Simulation summary

uncovered (111) face of CoSi2 with a terminal silicon–cobalt–silicon trilayer, surface Co atom (bonded to 7 Si, and to Al of the adsorbate; 0.5 Å below the adsorbate-free surface's top heavy atom) beside reacted AlH3(NMe3) (split into C3H11AlN (on Co and Si) and H (on Co)), at a coverage of 0.91/nm² | RPBE ΔSCF on r²SCAN+rVV10 geometries (remark: its lab check passed, but had no case like this; its calibration, in a metal, may not carry over; other products may be lower) | Co 2p3/2 binding energy (referenced to the Fermi level, calibrated to one measured line): 778.69 eV
pristine Co(0001), surface Co atom (bonded to H and 9 Co; level with the adsorbate-free surface's top heavy atom; one of 4 alike) beside reacted CoCp2 (split into C10H8Co (on Co) and 2 × H (on Co)), at a coverage of 1.19/nm² | r²SCAN ΔSCF on r²SCAN+rVV10 geometries (remark: its lab check passed, but had no case like this; its calibration, in a metal, may not carry over; other products may be lower; about the mean of a spin-split line) | Co 2p3/2 binding energy (referenced to the Fermi level, calibrated to one measured line): 778.36 eV